FeP₃O₇ (space group C222₁) | PBEsol (remark: not the ground state; doubtful) | density of states N(E) averaged over approximately EF ± 0.4 eV 0.410 states/eV per atom
AgNiF4 (space group P21/c), spins up-up-down-down | PBEsol | density of states N(E) averaged over approximately EF ± 0.4 eV 0.582 states/eV per atom | maximum atom-resolved spin moment 1.199 μB | magnetic energy difference E − E(FM start) 37.39 meV per Ni atom
Nb₂Co₈NiTi (space group P3m1) | r²SCAN (remark: doubtful) | density of states N(E) averaged over approximately EF ± 0.4 eV 1.105 states/eV per atom | spin polarization ratio near the Fermi energy -33.99 % | maximum atom-resolved spin moment 1.699 μB
Ta7Ag6 (space group R-3m) | v2-sregTM | density of states N(E) averaged over approximately EF ± 0.4 eV 0.813 states/eV per atom
Fe₁₄AlPb (space group Cmmm), lattice fixed to that of Fe₁₄AlGe | r²SCAN | density of states N(E) averaged over approximately EF ± 0.4 eV 0.604 states/eV per atom | spin polarization ratio near the Fermi energy -39.78 % | maximum atom-resolved spin moment 2.836 μB
Hf₂CoIn (space group P4/mmm), FM ordering | PBEsol | density of states N(E) averaged over approximately EF ± 0.4 eV 0.928 states/eV per atom | spin polarization ratio near the Fermi energy 1.50 % | maximum atom-resolved spin moment 0.746 μB
U₂Mn₃Si (space group P6₃/mmc) | PBEsol+SOC (remark: doubtful) | density of states N(E) averaged over approximately EF ± 0.4 eV 1.620 states/eV per atom | maximum atom-resolved spin moment 1.170 μB | magnitude of the largest atomic orbital magnetic moment 0.231 μB
VCo₆Ge₆ (space group P6/mmm), lattice fixed to that of HfCo₆Ge₆ | r²SCAN+rVV10 | density of states N(E) averaged over approximately EF ± 0.4 eV 0.663 states/eV per atom | spin polarization ratio near the Fermi energy -42.02 % | maximum atom-resolved spin moment 2.172 μB
W₆Os₇ (space group R3̄m), lattice fixed to that of W₆Fe₇ | r²SCAN | density of states N(E) averaged over approximately EF ± 0.4 eV 0.655 states/eV per atom
TaNi₂Al₂Ge (space group I4/mmm) | PBEsol | density of states N(E) averaged over approximately EF ± 0.4 eV 0.332 states/eV per atom
NbB (space group Pnma) | rev-vdW-DF2 | density of states N(E) averaged over approximately EF ± 0.4 eV 0.234 states/eV per atom
Fe₈Co₃Pt₂Ni₃ (space group Amm2) | r²SCAN | density of states N(E) averaged over approximately EF ± 0.4 eV 0.738 states/eV per atom | spin polarization ratio near the Fermi energy -63.12 % | maximum atom-resolved spin moment 3.014 μB
ordered Hf₂.₅Zr₁.₅PtCu (space group Cm) | PBEsol | density of states N(E) averaged over approximately EF ± 0.4 eV 0.670 states/eV per atom
Sc3IrZn2 (space group I4/mmm), +2% biaxial strain in the (001) plane | r²SCAN | density of states N(E) averaged over approximately EF ± 0.4 eV 0.547 states/eV per atom | strain energy 7.210 meV atom⁻¹ | mean biaxial stress (tension positive) 3.259 GPa
AuSbAs (space group P2₁3) | PBEsol | density of states N(E) averaged over approximately EF ± 0.4 eV 0.394 states/eV per atom
NbFe2Au8 (space group C2/m), on the lattice of NbFe2Pd8 | HSE06 | density of states N(E) averaged over approximately EF ± 0.4 eV 0.303 states/eV per atom | spin polarization ratio near the Fermi energy -17.27 % | maximum atom-resolved spin moment 3.305 μB
TaPt3Se8 (space group C2/m), at 2 GPa | r²SCAN+D3(BJ) | density of states N(E) averaged over approximately EF ± 0.4 eV 0.290 states/eV per atom
TaMnCoRh (space group I-4m2) | PBEsol | density of states N(E) averaged over approximately EF ± 0.4 eV 1.032 states/eV per atom | Voigt–Reuss–Hill shear modulus 101.7 GPa | VRH-averaged elastic modulus E 264.8 GPa | highest zone-center phonon frequency of the computed cell 239.8 cm^-1 | maximum atom-resolved spin moment 2.202 μB | Hill-averaged Poisson ratio 0.301
TiRuSi (space group Pnma) | BEEF-vdW | density of states N(E) averaged over approximately EF ± 0.4 eV 0.625 states/eV per atom
SrPdFeP2 (space group F222) | r²SCAN | density of states N(E) averaged over approximately EF ± 0.4 eV 0.454 states/eV per atom | maximum atom-resolved spin moment 2.539 μB
SnPtNi₆ (space group P4/mmm) | r²SCAN | density of states N(E) averaged over approximately EF ± 0.4 eV 0.959 states/eV per atom | spin polarization ratio near the Fermi energy -47.77 % | maximum atom-resolved spin moment 0.849 μB
MoSi₇C₈ (space group P3m1) | LDA | density of states N(E) averaged over approximately EF ± 0.4 eV 0.122 states/eV per atom
Ir4CuNi3 (space group Pmm2) | r²SCAN | density of states N(E) averaged over approximately EF ± 0.4 eV 1.216 states/eV per atom | energy relative to the Fmm2 ordering -0.357 meV atom⁻¹
PdCu₄ (space group P4₂/m), biaxially strained by -2.4% in the (001) plane | v2-sregTM | density of states N(E) averaged over approximately EF ± 0.4 eV 0.335 states/eV per atom